Calculated properties

Calculations on tetragonal BaCaRu2O6 [I-42m, No. 121] with GGA-PBE yield a density of states N(E) averaged over approximately E_F ± 0.2 eV of 0.791 states/eV per atom. Calculations on tetragonal Sr2ZrNbO6 [P4/mmm, No. 123] with DFT-LDA yield a density of states N(E) averaged over approximately E_F ± 0.2 eV of 0.218 states/eV per atom. Calculations on monoclinic Co2GeSi [P21/m, No. 11] with SCAN yield a density of states N(E) averaged over approximately E_F ± 0.2 eV of 0.256 states/eV per atom, a spin polarization around the Fermi energy of 3.24 % and a highest spin moment of any atom of 0.620 μ_B. With GGA-PBE, we obtain for orthorhombic HfWNi2 [Pmmm, No. 47] a density of states N(E) averaged over approximately E_F ± 0.2 eV of 1.040 states/eV per atom and a mean carrier speed at the Fermi energy of 3.467 10⁵ m/s. With GGA-PBEsol, we obtain for cubic AlCu [Pm-3m, No. 221] a density of states N(E) averaged over approximately E_F ± 0.2 eV of 0.322 states/eV per atom, a mean carrier speed at the Fermi energy of 8.945 10⁵ m/s and a total-energy difference E − E_P-1 of 69.21 meV/atom. Calculations on hexagonal TiRuP [P-62m, No. 189] with r²SCAN yield a density of states N(E) averaged over approximately E_F ± 0.2 eV of 0.695 states/eV per atom. With GGA-PBEsol, we obtain for trigonal ZrMoCN [P3m1, No. 156] (ε = +3% along [0001], all other strain components zero) a density of states N(E) averaged over approximately E_F ± 0.2 eV of 0.669 states/eV per atom, a mean carrier speed at the Fermi energy of 3.257 10⁵ m/s, an energy relative to the unstrained structure of 16.02 meV/atom and a σ (uniaxial, tension positive) of 15.17 GPa. With r²SCAN, we obtain for tetragonal CuS [P42/mmc, No. 131] (+3% uniaxial strain parallel to [110]) a density of states N(E) averaged over approximately E_F ± 0.2 eV of 0.387 states/eV per atom, a mean carrier speed at the Fermi energy of 6.277 10⁵ m/s, an energy relative to the unstrained structure of 0.070 meV/atom and a σ (uniaxial, tension positive) of 0.062 GPa. With GGA-PBE, we obtain for tetragonal TaNbCo6 [P4/mmm, No. 123] (-1% uniaxial strain parallel to [100]) a density of states N(E) averaged over approximately E_F ± 0.2 eV of 0.915 states/eV per atom. Calculations on B2 RuHf [Pm-3m] with r²SCAN yield a density of states N(E) averaged over approximately E_F ± 0.2 eV of 0.180 states/eV per atom, a mean carrier speed at the Fermi energy of 7.883 10⁵ m/s, a G_VRH of 110.4 GPa, a VRH-averaged elastic modulus E of 282.3 GPa, an elastic constant C11 of 417.7 GPa and an elastic constant C12 of 110.4 GPa. With vdW-DF2, we obtain for TaS2 [R-3m] a density of states N(E) averaged over approximately E_F ± 0.2 eV of 0.642 states/eV per atom and a mean carrier speed at the Fermi energy of 4.310 10⁵ m/s. With GGA-PBEsol, we obtain for monoclinic ZrMoSe2Te2 [Cm, No. 8] a density of states N(E) averaged over approximately E_F ± 0.2 eV of 0.540 states/eV per atom.